Calculations on intermetallic Mg14GaAl in P-6m2, No. 187 with r2SCAN yield an interband ε2 (3 eV) of 3.3 and an interband ε2 (5 eV) of 0.60.
Calculations on CaAsSe3 in P1, No. 1 with r2SCAN+rVV10 yield an elastic constant (C45) of 1.6 GPa, an elastic constant (C46) of -3.0 GPa and an elastic constant (C56) of -1.1 GPa.
Calculations on Ag4SeF in P21/m, No. 11 with r2SCAN yield a nearest neighbours (Ag–F) of 2.21 Å and a nearest neighbours (Ag–Se) of 2.58 Å.
With r2SCAN, we obtain for intermetallic La4Mg in I4/mmm, No. 139 a net moment of 0.13 μB per atom.
Calculations on the lanthanum iridium germanide LaIrGe2 in Cmcm, No. 63 with r2SCAN yield an electrons per atom (filled shells, Ge 4s) of 1.4, a band centre from the Fermi level (filled shells, Ge 4s) of -8.96 eV, an electrons per atom (filled shells, Ge 4p) of 2.7 and a band centre from the Fermi level (filled shells, Ge 4p) of -3.29 eV.
Calculations on LiNbO3-type lithium osmate with r2SCAN yield an energy above hull of 0.0 meV/atom, a cohesive energy of 5.16 eV/atom, a density of 8.33 g/cm³ and a formation energy with spin-orbit coupling of -1.523 eV/atom.
Calculations on VFeNiGa in I-4m2 with r2SCAN yield a plasma frequency of 3.23 eV, a rms Fermi velocity of 2.75 ×10⁵ m/s, a resistivity times mean free path of 13.4 ×10⁻¹⁶ Ω m², a lowest plasma frequency of 3.15 eV, a highest plasma frequency of 3.40 eV and a resistivity times mean free path along best axis of 12.0 ×10⁻¹⁶ Ω m².
Calculations on intermetallic NiPd4Zn5 in P4/mmm, No. 123 with r2SCAN (remark: elastically unstable) yield an elastic constant (C11) of 158 GPa, an elastic constant (C12) of 185 GPa, an elastic constant (C13) of 140 GPa, an elastic constant (C33) of 220 GPa, an elastic constant (C44) of 85.3 GPa and an elastic constant (C66) of 97.0 GPa.
With HSE06, we obtain for the bismuth iron chromium oxide Bi3FeCr2O12 in C2/c, No. 15 a calculated band gap of 2.83 eV.
With r2SCAN, we obtain for intermetallic Zr3Ag2In4 in C2/m, No. 12 a nearest neighbours (Ag–In) of 2.70 Å, a nearest neighbours (Zr–Ag) of 3.12 Å and a nearest neighbours (Zr–In) of 3.12 Å.
Calculations on the silver iridium bromide Ag3IrBr8 in R-3m, No. 166 with r2SCAN+rVV10 yield a volume of 26.7 Å³ per atom.
Calculations on C14H16MnN2O6 in P21/c, No. 14 with r2SCAN+rVV10 yield a mean spins with what they induce (Mn) of 5 μB.